CoCp2 adsorbed on dried amorphous SiO2, with strained, exposed Si and 1.4 free OH per nm², coverage 0.69 per nm², intact | RPBE-D3//r2SCAN+rVV10 (remark: the same calculation in r2SCAN+rVV10 missed its lab check; one small patch, and a learned potential made the glass; the surface is metastable, as it has a lower form) | E$_{slab}$+ads − E$_{slab}$ − E$_{ads}$,free: -0.98 eV
Si(100)-(2×1) with one OH and one H on each dimer (OH all on the same side of the row) and adsorbed ZrCl$_4$, non-dissociative adsorption, θ = 0.85 nm⁻² | RPA@PBEsol//r2SCAN+rVV10 (remark: not checked against measurements) | E$_{slab}$+ads − E$_{slab}$ − E$_{ads}$,free: -1.14 eV
HfCl$_4$ adsorption complex on OH-covered amorphous HfO$_2$, with 6.7 OH groups/nm², non-dissociative adsorption, θ = 0.84 nm⁻² | HSE06-D3//r2SCAN+rVV10 (remark: not checked against measurements; one small patch, and a learned potential made the glass) | E$_{slab}$+ads − E$_{slab}$ − E$_{ads}$,free: -3.03 eV
CH$_2$ adsorption complex on OH-covered amorphous Al$_2$O$_3$, with 7.2 OH groups/nm², non-dissociative adsorption, θ = 0.90 nm⁻² | HSE06-D3//r2SCAN+rVV10 (remark: not checked against measurements; one small patch, and a learned potential made the glass; the surface is metastable, as it has a lower form; at best metastable, as a reacted form is lower in r2SCAN+rVV10; a bond of the surface opens) | E$_{slab}$+ads − E$_{slab}$ − E$_{ads}$,free: -2.54 eV
BH$_2$N(CH$_3$)$_2$ on the (110) surface of molybdenum | r2SCAN+rVV10//rev-vdW-DF2 (remark: the same calculation in rev-vdW-DF2 missed its lab check) | chemisorption or physisorption energy (negative if bound): -2.77 eV | E$_{form}$ using BH$_3$, NH$_3$, CH$_4$ and H$_2$ gases as references: -2.29 eV